First-principles data

compound  symmetry  case  method  remark  result
(100)-oriented CaRuNiGa$_2$ surface  I-4m2, no. 119  4.1 Å thin film  DFT-r2SCAN  -  mean NN distance 2.488 Å; distance between the top and bottom atomic planes of the slab 2.808 Å; shortest interatomic distance 2.383 Å
Zr$_6$PdSn$_2$  P31m, no. 157  neutral Sn vacancy (V$_{\mathrm{Sn}}$), calculated in a cell of 27 atoms  r2SCAN-L  -  density of states within about 0.4 eV of the Fermi energy 1.066 states/eV per atom
CoAl5  P-3m1  Ge substituting for Al (site 2 of 3), 1 in 20  PBEsol+DMFT  -  largest screened d-shell local moment in the paramagnetic phase 0.318 μB; largest equal-time local magnetic moment of any d shell 1.369 μB
AlB2-type BaGa$_2$  P6/mmm, no. 191  -  r2SCAN+D3(BJ)  -  calculated E$_{gap}$ 0.00 eV
CoPdAu2Sn4  C2/m  (010) surface, 8.3 Å film  DFT-PBEsol  -  density of states within about 0.2 eV of the Fermi energy 0.670 states/eV per atom
Pb3Sn3Se2Te4  C2/m  -  DFT-r2SCAN  -  ΔH$_f$ -0.42 eV atom⁻¹
(100)-oriented Co$_3$Ni$_8$ surface  C2/m, no. 12  7.5 Å thin film  HSEsol  doubtful: it includes the strain energy of another functional's geometry  surface energy γ 2.28 J/m2
K$_2$Pb$_2$O$_3$  I2$_1$3, no. 199  Pb-site Bi (Bi$_{\mathrm{Pb}}$), 1/8 substitution  DFT-r2SCAN  -  substitutional energy 1.28 eV
ScAl4N5  I-4m2  neutral Al interstitial, 50-atom cell, from the pure elements  DFT-HSE06  -  energy of formation 5.43 eV
Ir$_4$Rh$_2$Co$_2$Al$_7$Ga  C2/m, no. 12  closely spaced impurity pair  DFT-r2SCAN  -  shortest Ga–Ga distance 2.938 Å
MgFe$_2$  Fd-3m, no. 227  Mg-site Cu (Cu$_{\mathrm{Mg}}$), 1/8 substitution  DFT-PBEsol  -  substitutional energy 0.57 eV
(010)-oriented Na$_2$Cu$_2$ZrS$_4$ surface  C2/m, no. 12  3.7 Å thin film  DFT-HSE06  -  mean NN distance 2.369 Å; distance between the top and bottom atomic planes of the slab 4.131 Å; shortest interatomic distance 2.207 Å